DD-RSH-CAM, as a correction to r2SCAN+rVV10 gives the (100) surface of Ru<sub>3</sub>Zr<sub>4</sub>FeTe<sub>4</sub> in P-43m an E<sub>vac</sub> − E<sub>VBM</sub> (DD-RSH-CAM) of 3.90 eV and an electron affinity χ calculated with DD-RSH-CAM of 2.45 eV.